Crystal; Functional; Result; lab value
trigonal Ag2BaS2 (0001)/monoclinic TaON (100) stack; r²SCAN+rVV10 with HSE06 band edges; "E_v(film) - E_v(substrate) 2.12 eV; E_c(film) - E_c(substrate) 1.03 eV"; -
Fm-3m Rh(111) on Pm-3m ScRh3(111); r²SCAN+rVV10; "work of separation W_sep 4.98 J m⁻²; minimum interfacial distance 2.64 angstrom; contact potential 0.829 eV"; -
cubic Si (111)/trigonal La2O3 (0001) stack; r²SCAN+rVV10 with HSE06 band edges; "E_v(film) - E_v(substrate) 3.61 eV; E_c(film) - E_c(substrate) -0.546 eV"; the interface of Si with La2O3: valence band offset 3 eV (in size, film, XPS), conduction band offset 2.3 eV (in size, film, XPS)
PtSeTe on WSe2; HSE06 with r²SCAN's spin-orbit shift; "calculated energy gap of the bottom layer 1.72 eV; calculated energy gap of the top layer 1.13 eV"; -